DFT results

## NiTi4O4(PO4)4 [P21/c]
r²SCAN+U results
energy above the hull (EAH): 68 meV/atom
ρ: 3.31 g/cm³

## La₂WC₃ [No. 64]
DFT-r2SCAN results
La 5d PDOS per atom integrated over occupied states: 1.8
La 4f PDOS per atom integrated over occupied states: 0.2
VBM-referenced center of mass of the occupied La 4f partial DOS: -1.65 eV
W 5d PDOS per atom integrated over occupied states: 4.6
C 2p PDOS per atom integrated over occupied states: 3.3
VBM-referenced center of mass of the occupied C 2p partial DOS: -2.26 eV

## K6RaBr8 [Fm-3m]
r²SCAN+rVV10 results
K 3p PDOS per atom integrated over occupied states: 6.0
VBM-referenced center of mass of the occupied K 3p partial DOS: -11.49 eV
Br 4p PDOS per atom integrated over occupied states: 5.8
VBM-referenced center of mass of the occupied Br 4p partial DOS: -0.50 eV

## Ta₂VRh₅ [No. 55]
DFT-r2SCAN results
Ta 5d PDOS per atom integrated over occupied states: 3.8
normalized first moment of the occupied Ta 5d projected density of states about EF: -3.39 eV
V 3d PDOS per atom integrated over occupied states: 3.7
normalized first moment of the occupied V 3d projected density of states about EF: -2.01 eV
Rh 4d PDOS per atom integrated over occupied states: 8.2
normalized first moment of the occupied Rh 4d projected density of states about EF: -3.22 eV

## HfNb₃Al₂C₂ [No. 156]
DFT-r2SCAN results
imaginary part of the dielectric constant due to interband transitions at 0.5 eV: 52
imaginary part of the dielectric constant due to interband transitions at 0.75 eV: 25
imaginary part of the dielectric constant due to interband transitions at 1 eV: 25
imaginary part of the dielectric constant due to interband transitions at 1.25 eV: 26
imaginary part of the dielectric constant due to interband transitions at 1.5 eV: 22
imaginary part of the dielectric constant due to interband transitions at 2 eV: 16

## HoCrTeO₆ [No. 163]
r²SCAN+U results
principal EFG component Vzz at the Cr site: 0.87 ×10²¹ V/m²
electric field gradient asymmetry η at the chromium nucleus: 0.02
size of the Cr NMR quadrupolar coupling CQ: 3.17 MHz
highest Cr NQR frequency: 1.58 MHz
principal EFG component Vzz at the Te site: 3.06 ×10²¹ V/m²
electric field gradient asymmetry η at the tellurium nucleus: 0.04

## MgCo2Ga [P4/mmm]
DFT-r2SCAN results
size of the Co NMR quadrupolar coupling CQ: 14.8 MHz
highest Co NQR frequency: 3.13 MHz
principal EFG component Vzz at the Ga site: 2.75 ×10²¹ V/m²
electric field gradient asymmetry η at the gallium nucleus: 0.00
size of the Ga NMR quadrupolar coupling CQ: 11.4 MHz
highest Ga NQR frequency: 5.69 MHz

## In3Te [Pmmn]
r²SCAN+rVV10 results
ρλ figure of merit along the worst transport axis: 30.7 ×10⁻¹⁶ Ω m²

## TiRhIrAl [No. 216]
DFT-r2SCAN results
imaginary part of the dielectric constant due to interband transitions at 3 eV: 17
imaginary part of the dielectric constant due to interband transitions at 5 eV: 11

## Sr₆Co₅O₁₅ [No. 5]
r²SCAN+U results
bulk modulus K: 114 GPa

## C15H10BF2N3O2 [P-1]
r²SCAN+rVV10 results
O 2p PDOS per atom integrated over occupied states: 4.4
VBM-referenced center of mass of the occupied O 2p partial DOS: -3.88 eV
N 2p PDOS per atom integrated over occupied states: 3.0
VBM-referenced center of mass of the occupied N 2p partial DOS: -6.16 eV
F 2p PDOS per atom integrated over occupied states: 5.5
VBM-referenced center of mass of the occupied F 2p partial DOS: -4.70 eV

## Zr₂TaRh [No. 123]
DFT-r2SCAN results
shortest Zr–Rh distance: 2.85 Å
shortest Zr–Ta distance: 2.97 Å